{"formula": "NbAl2", "sg": "P2/m", "xc": "MACE-MPA-0 (machine-learned potential)", "cell volume per atom [Å³/atom]": 16.1}
{"formula": "YTi2Al4", "sg": "I4/mmm", "xc": "PET-OMat-S (machine-learned potential)", "cell volume per atom [Å³/atom]": 18.4}
{"formula": "Mg4W3TeO16", "sg": "C2", "xc": "PET-OMat-S+D3(BJ) (machine-learned potential)", "Voigt–Reuss–Hill shear modulus [GPa]": 74.27, "isotropic Young's modulus in the Voigt–Reuss–Hill (VRH) scheme [GPa]": 189.1, "maximum zone-centre vibrational frequency of the computational cell [cm-1]": 881.4, "ΔE_mix vs. P2/c MgWO4 and P2/c MgTeO4 [meV/atom]": -1.827, "ν_VRH": 0.273, "polycrystalline longitudinal sound velocity [km/s]": 6.104}
{"formula": "CaZn4Al2", "sg": "I4/mmm", "xc": "r2SCAN", "electronic DOS in a window of about ±0.4 eV centered on the Fermi energy [states/eV per atom]": 0.369}
{"formula": "(101)-oriented TaCo8 surface", "sg": "I4/mmm", "case": "d_slab = 9.6 Å", "xc": "LDA", "remark": "doubtful: it includes the strain energy of another functional's geometry", "surface energy per unit area [J/m^2]": 3.50}
{"formula": "KIrSe2", "sg": "R-3m", "case": "(11-20) surface, 9.7 Å film", "xc": "r2SCAN", "IP [eV]": 3.63}
{"formula": "URh2B2C", "sg": "I4/mmm", "case": "La substituting for U, 11.1% La", "xc": "r2SCAN", "electronic DOS in a window of about ±0.4 eV centered on the Fermi energy [states/eV per atom]": 0.472, "spin polarization near E_F [%]": 57.06, "net magnetic moment of the simulation cell (spin only) [μB]": 17.1, "largest atomic spin magnetic moment [μB]": 2.072}
{"formula": "SnSbAs2", "sg": "R3m", "case": "Pb substituting for Sb, 1 in 7", "xc": "optB86b-vdW", "remark": "doubtful: it includes the strain energy of another functional's geometry", "substitution energy [eV]": -0.03}